Computed values

According to r2SCAN + SOC, Cu2ZnO4 (P-1) has a valence spin splitting of 0.00 meV, a valence spin splitting coefficient α of 0.00 eV Å, a conduction spin splitting of 0.00 meV and a conduction spin splitting coefficient α of 0.00 eV Å.
According to r2SCAN meta-GGA, LaZr2Cu (P4mm) has an absorption of a small sphere in water (400 to 700 nm) of 16 μm²/μm³ and an absorption of a small sphere in water (700 to 1350 nm) of 3.6 μm²/μm³.
According to r2SCAN meta-GGA, FeOs2Be3 (P6_3/mmc) has a net magnetic moment of 0.00 μB/atom.
At the r2SCAN meta-GGA level, Sr2Zn3GaSn4 (P-4m2) shows a mean Bader charge (Sr) of 1.42 e, a mean Bader charge (Zn) of -0.15 e, a mean Bader charge (Ga) of -0.17 e and a mean Bader charge (Sn) of -0.56 e.
According to r2SCAN meta-GGA, NaRaH3 (Pm-3m) has an energy above hull of 0.0 meV/atom, a cohesive energy of 2.35 eV/atom, a density of 5.13 g/cm³ and a formation energy with spin-orbit coupling of -0.437 eV/atom.
At the r2SCAN meta-GGA level, Sr5Pt2Zn5 (C2/m) shows a plasma frequency of 3.32 eV, a rms Fermi velocity of 4.43 ×10⁵ m/s, a resistivity times mean free path of 22.2 ×10⁻¹⁶ Ω m², a lowest plasma frequency of 2.95 eV, a highest plasma frequency of 3.52 eV and a resistivity times mean free path along best axis of 18.5 ×10⁻¹⁶ Ω m².
At the HSE06 hybrid DFT level, C18H14CuN8 (P-1) shows a calculated band gap of 3.99 eV.
At the r2SCAN meta-GGA level, CuNiCoS4 (Imma) shows an interband ε2 (0.5 eV) of 12, an interband ε2 (0.75 eV) of 16, an interband ε2 (1 eV) of 18, an interband ε2 (1.25 eV) of 19, an interband ε2 (1.5 eV) of 19 and an interband ε2 (2 eV) of 15.
According to r2SCAN meta-GGA, 2H-CuGaO2 (P63/mmc) has an elastic constant (C11) of 261 GPa, an elastic constant (C12) of 92.5 GPa, an elastic constant (C13) of 106 GPa, an elastic constant (C33) of 516 GPa and an elastic constant (C44) of 32.8 GPa.
At the r2SCAN+rVV10 shifted to the HSE06 gap level, BaIn2Te4 (P4/nbm) shows a calculated onset above band gap of 0.91 eV, an onset of direct absorption at 10 per μm of 2.62 eV, a direct absorption at 589 nm of 0.13 per μm and an efficiency of an ideal solar cell 0.5 μm thick by direct absorption of 10.1 %.
According to r2SCAN meta-GGA, hafnium dodecaboride (Fm-3m) has a mean Bader charge (Hf) of 2.08 e and a mean Bader charge (B) of -0.17 e.
According to r2SCAN meta-GGA, Ti4Ge2CN (P-3m1) has an electrons per atom (filled shells, Ti 3d) of 2.8, a band centre from the Fermi level (filled shells, Ti 3d) of -2.78 eV, an electrons per atom (filled shells, Ge 4s) of 1.5, a band centre from the Fermi level (filled shells, Ge 4s) of -8.95 eV, an electrons per atom (filled shells, Ge 4p) of 2.9 and a band centre from the Fermi level (filled shells, Ge 4p) of -3.45 eV.